DFT results

When chlorine loss from adsorbed SiCl2F2 (SiCl2F2* → SiClF2* + Cl*) on the Si/Ti-terminated C54-TiSi2(131) slab with bulk axes a < b < c is calculated with harmonic transition-state theory on RPBE//rev-vdW-DF2, the log10 of the rate constant of the forward reaction in s⁻¹ at 200 °C is 9.1, the log10 of the rate constant of the forward reaction in s⁻¹ at 300 °C is 9.7, the log10 of the rate constant of the forward reaction in s⁻¹ at 400 °C is 10.1, the log10(k_rev/s⁻¹) at 300 °C, per site at unit coverages is -7.4 and the reactive sticking coefficient at 300 °C (log10) is -7.3. When loss of a C atom from CHC* to the Ru(10-11) surface, leaving CH* + C* is calculated with harmonic transition-state theory on optB88-vdW//rev-vdW-DF2 (remark: the same calculation in rev-vdW-DF2 missed its lab check on barriers), the log10 of the rate constant of the forward reaction in s⁻¹ at 200 °C is 7.0, the log10 of the rate constant of the forward reaction in s⁻¹ at 300 °C is 8.0, the log10 of the rate constant of the forward reaction in s⁻¹ at 400 °C is 8.8 and the log10(k_rev/s⁻¹) at 300 °C, per site at unit coverages is -0.6. We ran harmonic transition-state theory on RPBE//rev-vdW-DF2 on Ta(NH2)Br5* dissociation to Ta(NH2)Br4* + Br* over ε-TaN(10-11) with N termination (remark: no saddle, as the path falls straight to the products; a reactant or product has no intact minimum; further bonds break past the saddle) and found that its log10 of the rate constant of the forward reaction in s⁻¹ at 200 °C is 12.1, its log10 of the rate constant of the forward reaction in s⁻¹ at 300 °C is 12.1 and its log10 of the rate constant of the forward reaction in s⁻¹ at 400 °C is 12.1. We ran harmonic transition-state theory on optB88-vdW//rev-vdW-DF2 on the elementary step TiF* → Ti* + F* on the (100) surface of TiN with mixed N/Ti termination (remark: the same calculation in rev-vdW-DF2 missed its lab check on barriers) and found that its log10 of the rate constant of the forward reaction in s⁻¹ at 200 °C is -1.0, its log10 of the rate constant of the forward reaction in s⁻¹ at 300 °C is 1.3, its log10 of the rate constant of the forward reaction in s⁻¹ at 400 °C is 3.0 and its log10(k_rev/s⁻¹) at 300 °C, per site at unit coverages is 10.9. We ran harmonic transition-state theory on RPBE//rev-vdW-DF2 on breakdown of CH3C(C)CH already adsorbed on Al/Co-terminated CoAl(110) into CH3CC* and CH* and found that its log10 of the rate constant of the forward reaction in s⁻¹ at 200 °C is 6.7, its log10 of the rate constant of the forward reaction in s⁻¹ at 300 °C is 7.8, its log10 of the rate constant of the forward reaction in s⁻¹ at 400 °C is 8.6 and its log10(k_rev/s⁻¹) at 300 °C, per site at unit coverages is 1.5. When the reaction MoOI3* → MoI3* + O* on Si-terminated tetragonal MoSi2(112) is calculated with harmonic transition-state theory on rev-vdW-DF2 (remark: this method missed its lab check on barriers; the saddle has no imaginary mode on a rigid slab; further bonds break past the saddle), the log10 of the rate constant of the forward reaction in s⁻¹ at 200 °C is 11.4, the log10 of the rate constant of the forward reaction in s⁻¹ at 300 °C is 11.6, the log10 of the rate constant of the forward reaction in s⁻¹ at 400 °C is 11.7 and the log10(k_rev/s⁻¹) at 300 °C, per site at unit coverages is 4.5. When the bond scission of adsorbed CH2C(C)O that gives CHC(C)O* and H* on rhodium (211) is calculated with harmonic transition-state theory on rev-vdW-DF2 (remark: this method missed its lab check on barriers), the log10 of the rate constant of the forward reaction in s⁻¹ at 200 °C is 6.7, the log10 of the rate constant of the forward reaction in s⁻¹ at 300 °C is 8.0, the log10 of the rate constant of the forward reaction in s⁻¹ at 400 °C is 8.9 and the log10(k_rev/s⁻¹) at 300 °C, per site at unit coverages is 7.1. We ran harmonic transition-state theory on RPBE//rev-vdW-DF2 on the reaction NiH(tmeda)Cl* → Ni(tmeda)Cl* + H* on Al/Ni-terminated NiAl(110) (tmeda: tetramethylethylenediamine) (remark: further bonds break past the saddle) and found that its log10 of the rate constant of the forward reaction in s⁻¹ at 200 °C is 8.0, its log10 of the rate constant of the forward reaction in s⁻¹ at 300 °C is 8.9, its log10 of the rate constant of the forward reaction in s⁻¹ at 400 °C is 9.6 and its log10(k_rev/s⁻¹) at 300 °C, per site at unit coverages is 10.9. We ran harmonic transition-state theory on RPBE//rev-vdW-DF2 on the reaction Cu(C2H5)* → Cu* + C2H5* on Al-terminated θ-CuAl2(001) and found that its log10 of the rate constant of the forward reaction in s⁻¹ at 200 °C is 7.6, its log10 of the rate constant of the forward reaction in s⁻¹ at 300 °C is 8.4 and its log10 of the rate constant of the forward reaction in s⁻¹ at 400 °C is 8.9. We ran harmonic transition-state theory on RPBE//rev-vdW-DF2 on the elementary step CH3O* → HCHO* + H* on the Si-terminated (011) surface of PtSi (axes b < a < c) and found that its log10 of the rate constant of the forward reaction in s⁻¹ at 200 °C is -1.7, its log10 of the rate constant of the forward reaction in s⁻¹ at 300 °C is 0.7, its log10 of the rate constant of the forward reaction in s⁻¹ at 400 °C is 2.4 and its log10(k_rev/s⁻¹) at 300 °C, per site at unit coverages is 2.6. We ran harmonic transition-state theory on r2SCAN+rVV10//rev-vdW-DF2 on the step in which adsorbed CHCHCHCHCH and adsorbed O react to give adsorbed CHCHCHCHC and adsorbed OH on W(110) (remark: the same calculation in rev-vdW-DF2 missed its lab check on barriers) and found that its common logarithm of the rate constant of the forward reaction in s⁻¹ per site, at 200 °C and unit coverages is 0.3, its common logarithm of the rate constant of the forward reaction in s⁻¹ per site, at 300 °C and unit coverages is 2.5, its common logarithm of the rate constant of the forward reaction in s⁻¹ per site, at 400 °C and unit coverages is 4.1 and its log10(k_rev/s⁻¹) at 300 °C, per site at unit coverages is 9.0. We ran harmonic transition-state theory on optB88-vdW//rev-vdW-DF2 on the Langmuir–Hinshelwood step Si2H6* + F* → SiH3SiH2* + HF* on the (111) surface of Ir precovered with 7.8 F per nm² (1.03 nm² cell) (remark: the same calculation in rev-vdW-DF2 missed its lab check on clean surfaces' barriers; an adsorbed state may be short-lived; only a state on top of the layer, and a chemisorbed one may have been missed; it may split as it lands; only an estimate, as no saddle converged; may be too fast, as any rise to the separated fragments isn't counted; a reactant or product has no intact minimum) and found that its common logarithm of the rate constant of the forward reaction in s⁻¹ per site, at 200 °C and unit coverages is 13.0, its common logarithm of the rate constant of the forward reaction in s⁻¹ per site, at 300 °C and unit coverages is 13.1 and its common logarithm of the rate constant of the forward reaction in s⁻¹ per site, at 400 °C and unit coverages is 13.1. When the bond scission of adsorbed SiCl2CH3 that gives SiClCH3* and Cl* on copper (111) is calculated with harmonic transition-state theory on optB88-vdW//rev-vdW-DF2 (remark: the same calculation in rev-vdW-DF2 missed its lab check on barriers), the log10 of the rate constant of the forward reaction in s⁻¹ at 200 °C is 9.8, the log10 of the rate constant of the forward reaction in s⁻¹ at 300 °C is 10.3, the log10 of the rate constant of the forward reaction in s⁻¹ at 400 °C is 10.7 and the log10(k_rev/s⁻¹) at 300 °C, per site at unit coverages is 10.8. When NHN* dissociation to NH* and N* on β-Mo2N(001) (Mo/N termination) is calculated with harmonic transition-state theory on optB88-vdW//rev-vdW-DF2 (remark: the same calculation in rev-vdW-DF2 missed its lab check on barriers), the log10 of the rate constant of the forward reaction in s⁻¹ at 200 °C is 3.4, the log10 of the rate constant of the forward reaction in s⁻¹ at 300 °C is 5.2, the log10 of the rate constant of the forward reaction in s⁻¹ at 400 °C is 6.4 and the log10(k_rev/s⁻¹) at 300 °C, per site at unit coverages is -7.9. When the reaction CH3CH2CH2* → CH3CH2CH* + H* on Pt(111) is calculated with harmonic transition-state theory on optB88-vdW//rev-vdW-DF2 (remark: the same calculation in rev-vdW-DF2 missed its lab check on barriers), the log10 of the rate constant of the forward reaction in s⁻¹ at 200 °C is 5.4, the log10 of the rate constant of the forward reaction in s⁻¹ at 300 °C is 6.7, the log10 of the rate constant of the forward reaction in s⁻¹ at 400 °C is 7.7 and the log10(k_rev/s⁻¹) at 300 °C, per site at unit coverages is 6.5. When the reaction SiF2I* → SiFI* + F* on Si-terminated ZrSi2(021) (axes c < a < b) is calculated with harmonic transition-state theory on optB88-vdW//rev-vdW-DF2 (remark: the same calculation in rev-vdW-DF2 missed its lab check on barriers), the log10 of the rate constant of the forward reaction in s⁻¹ at 200 °C is 2.4, the log10 of the rate constant of the forward reaction in s⁻¹ at 300 °C is 4.2, the log10 of the rate constant of the forward reaction in s⁻¹ at 400 °C is 5.4 and the log10(k_rev/s⁻¹) at 300 °C, per site at unit coverages is 3.3.